Compound, Case, Method, Remark, Result
clean tungsten (110) surface, "tetrakis(tert-butoxo)hafnium adsorbed on a full inhibitor layer of trimethoxy(propyl)silane (bound by Si(nPr)(OMe)3 → SiC5H13O2* + CH2O* + ½ H2; 2.0 per nm²), less one molecule per cell,, 1.48 nm² surface unit cell, gas-phase pressure of 10 Pa", transition-state theory on r2SCAN+rVV10, not checked against measurements; the reference layer relaxed to a lower form; with estimated vibrations, "log10 of the equilibrium fractional coverage of the molecular (non-dissociated) precursor state at 250 °C, ignoring its reactions -5.4"
clean ruthenium (0001) surface, "tetrakis(tert-butoxo)hafnium adsorbed on a full inhibitor layer of acetylacetone (enol) (bound by Hacac → C5H7O2* + ½ H2; 2.5 per nm²), less one molecule per cell,, 1.57 nm² surface unit cell, gas-phase pressure of 10 Pa", transition-state theory on rev-vdW-DF2//r2SCAN+rVV10, not checked against measurements; with estimated vibrations, "log10 of the equilibrium fractional coverage of the molecular (non-dissociated) precursor state at 250 °C, ignoring its reactions -7.8"
amorphous Al2O3 with 7.2 OH per nm², "tetrakis(dimethylamido)molybdenum adsorbed on a full inhibitor layer of aniline (bound by aniline + OH* → C6H6N* + H2O; 4.5 per nm²), 1.11 nm² cell, gas at 10 Pa", transition-state theory on HSE06-D3(BJ)//r2SCAN+rVV10, not checked against measurements; one patch of a glass that a learned potential made; the slab has a lower form; with estimated vibrations, "log10 of the equilibrium fractional coverage of the molecular (non-dissociated) precursor state at 250 °C, ignoring its reactions -8.8"
a-SiO2 with an OH site density of 4.1 sites/nm², "dichlorobis(cyclopentadienyl)hafnium adsorbed on a full inhibitor layer of (dimethylamino)trimethylsilane (bound by SiMe3(NMe2) + H* → SiC3H9* + C2H7N; 2.8 per nm²), 1.45 nm² surface unit cell, gas-phase pressure of 10 Pa", transition-state theory on r2SCAN+rVV10, not checked against measurements; one patch of a glass that a learned potential made; the slab has a lower form; with estimated vibrations, "log10 of the equilibrium fractional coverage of the molecular (non-dissociated) precursor state at 250 °C, ignoring its reactions -8.6"
clean molybdenum (110) surface, "hexamethyldisilazane adsorbed, 1.12 nm² surface unit cell, gas-phase pressure of 10 Pa", transition-state theory on optB88-vdW//r2SCAN+rVV10, not checked against measurements, "log10 of the equilibrium fractional coverage of the molecular (non-dissociated) precursor state at 250 °C, ignoring its reactions -6.5"
bare amorphous HfO2, "tetrakis(dimethylamido)hafnium adsorbed, 1.19 nm² cell, gas at 10 Pa", transition-state theory on ωB97M-V//r2SCAN+rVV10, not checked against measurements; one patch of a glass that a learned potential made; the adsorbed molecule has a nearly broken bond, "log10 of the equilibrium fractional coverage of the molecular (non-dissociated) precursor state at 250 °C, ignoring its reactions 0.0"
"hydroxylated ZrO2(-111) in the monoclinic phase, with 4.5 bridging OH/nm²", "tricarbonyl(trimethylenemethane)ruthenium adsorbed, 1.33 nm² surface unit cell, gas-phase pressure of 10 Pa", transition-state theory on rev-vdW-DF2//r2SCAN+rVV10, not checked against measurements, "log10 of the equilibrium fractional coverage of the molecular (non-dissociated) precursor state at 250 °C, ignoring its reactions -8.7"
amorphous Si3N4 with 4.3 NH2 and 4.3 NH per nm², "WCl5 adsorbed, 1.16 nm² cell, gas at 10 Pa", transition-state theory on r2SCAN+rVV10, not checked against measurements; includes a surface proton's move; one patch of a glass that a learned potential made; the slab has a lower form, "log10 of the equilibrium fractional coverage of the molecular (non-dissociated) precursor state at 250 °C, ignoring its reactions 0.0"
clean TiN(100), "SiH2I2 adsorbed on a full inhibitor layer of aniline (bound by aniline → C6H6N* + ½ H2; 4.5 per nm²), 1.78 nm² surface unit cell, gas-phase pressure of 10 Pa", transition-state theory on rev-vdW-DF2//r2SCAN+rVV10, not checked against measurements; with estimated vibrations, "log10 of the equilibrium fractional coverage of the molecular (non-dissociated) precursor state at 400 °C, ignoring its reactions -11.5"
clean cobalt (0001) surface, "tricarbonyl(trimethylenemethane)ruthenium adsorbed on a full inhibitor layer of (dimethylamino)trimethylsilane (bound by SiMe3(NMe2) → SiC5H14N* + ½ H2; 2.0 per nm²), 1.47 nm² surface unit cell, gas-phase pressure of 10 Pa", transition-state theory on optB88-vdW//r2SCAN+rVV10, not checked against measurements; it binds more strongly between the inhibitors; rates may be too high at low temperature; with estimated vibrations, "log10 of the equilibrium fractional coverage of the molecular (non-dissociated) precursor state at 250 °C, ignoring its reactions -6.3"
clean copper (111) surface, "bis(ethylcyclopentadienyl)ruthenium adsorbed on a full inhibitor layer of 1-octanethiol (bound by OctSH → C8H17S* + ½ H2; 6.1 per nm²), less one molecule per cell,, 1.48 nm² surface unit cell, gas-phase pressure of 10 Pa", transition-state theory on optB88-vdW//r2SCAN+rVV10, not checked against measurements; with estimated vibrations, "log10 of the equilibrium fractional coverage of the molecular (non-dissociated) precursor state at 250 °C, ignoring its reactions -6.7"
a-TiO2 with an OH site density of 4.1 sites/nm², "HfCl4 adsorbed on a full inhibitor layer of (dimethylamino)trimethylsilane (bound by SiMe3(NMe2) + H* → SiC3H9* + C2H7N; 3.4 per nm²), 1.46 nm² surface unit cell, gas-phase pressure of 10 Pa", transition-state theory on optB88-vdW//r2SCAN+rVV10, not checked against measurements; it binds more strongly between the inhibitors; one patch of a glass that a learned potential made; rates may be too high at low temperature; with estimated vibrations, "log10 of the equilibrium fractional coverage of the molecular (non-dissociated) precursor state at 250 °C, ignoring its reactions -7.7"